Calculated properties

Crystal & Symmetry & Functional & Result \\
\hline
Sr$_{2}$AuAl & R3m & PET-MAD-S 1.6 (machine-learned potential) & elastic stiffness c44 15.79 GPa; ν$_{VRH}$ 0.290; polycrystalline P-wave velocity 3.407 km s⁻¹; v$_{t}$ (polycrystal) 1.853 km s⁻¹; Debye temperature from elastic constants 187.0 K \\
Zr$_{2}$TiVN$_{4}$ & R3m & PET-OMAD-S (machine-learned potential) & elastic stiffness c44 182.7 GPa; ν$_{VRH}$ 0.270; polycrystalline P-wave velocity 8.055 km s⁻¹; v$_{t}$ (polycrystal) 4.523 km s⁻¹; Debye temperature from elastic constants 688.7 K \\
Zr$_{5}$Ti$_{3}$N$_{8}$ & P4/mmm & SevenNet-0 (machine-learned potential) & elastic stiffness c44 80.75 GPa; ν$_{VRH}$ 0.327 \\
In2Ga2PSb3 & P3m1 & PBEsol & elastic stiffness c44 21.29 GPa; ν$_{VRH}$ 0.283; empirical Vickers hardness estimate 3.904 GPa; polycrystalline P-wave velocity 3.963 km s⁻¹; v$_{t}$ (polycrystal) 2.179 km s⁻¹; Debye temperature from elastic constants 234.9 K \\
Sc$_{2}$ZrZn & P4/mmm & SevenNet-l3i5 (machine-learned potential) & elastic stiffness c44 27.99 GPa; ν$_{VRH}$ 0.339; polycrystalline P-wave velocity 4.470 km s⁻¹; v$_{t}$ (polycrystal) 2.207 km s⁻¹; Debye temperature from elastic constants 264.2 K \\
Nb$_{7}$Ir$_{6}$ & R$\bar{3}$m & PET-OMAD-S (machine-learned potential) & elastic stiffness c44 75.06 GPa; ν$_{VRH}$ 0.318; polycrystalline P-wave velocity 5.184 km s⁻¹; v$_{t}$ (polycrystal) 2.680 km s⁻¹; Debye temperature from elastic constants 352.9 K \\
MgCe6Sn & P4/mmm & PET-OMat-S (machine-learned potential) & elastic stiffness c44 34.46 GPa; Γ-point frequency of the computational cell's topmost phonon branch 201.0 cm^-1; ν$_{VRH}$ 0.194; polycrystalline P-wave velocity 3.122 km s⁻¹; v$_{t}$ (polycrystal) 1.925 km s⁻¹; Debye temperature from elastic constants 208.6 K \\
V5Cr3 & P4/mmm & SevenNet-l3i5 (machine-learned potential) & elastic stiffness c44 41.04 GPa; ν$_{VRH}$ 0.395; polycrystalline P-wave velocity 6.673 km s⁻¹; v$_{t}$ (polycrystal) 2.783 km s⁻¹; Debye temperature from elastic constants 403.2 K \\
NaLiInGaS$_{4}$ & I$\bar{4}$ & r2SCAN & elastic stiffness c44 23.46 GPa; Γ-point frequency of the computational cell's topmost phonon branch 350.9 cm^-1; ν$_{VRH}$ 0.346; polycrystalline P-wave velocity 4.465 km s⁻¹; v$_{t}$ (polycrystal) 2.165 km s⁻¹; Debye temperature from elastic constants 252.8 K \\
HfPd4Au4 & I4/mmm & PET-MAD-S 1.6 (machine-learned potential) & elastic stiffness c44 59.29 GPa; ν$_{VRH}$ 0.348; polycrystalline P-wave velocity 3.571 km s⁻¹; v$_{t}$ (polycrystal) 1.724 km s⁻¹; Debye temperature from elastic constants 226.3 K \\
Hg$_{2}$Zn$_{3}$SeTe$_{4}$ & R3m & PBEsol & elastic stiffness c44 17.02 GPa; ν$_{VRH}$ 0.325; polycrystalline P-wave velocity 3.310 km s⁻¹; v$_{t}$ (polycrystal) 1.685 km s⁻¹; Debye temperature from elastic constants 182.4 K \\
Hg$_{5}$S$_{2}$Se$_{2}$Te & I$\bar{4}$m2 & PET-MAD-S 1.6 (machine-learned potential) & elastic stiffness c44 19.92 GPa; ν$_{VRH}$ 0.371; polycrystalline P-wave velocity 2.904 km s⁻¹; v$_{t}$ (polycrystal) 1.315 km s⁻¹; Debye temperature from elastic constants 143.2 K \\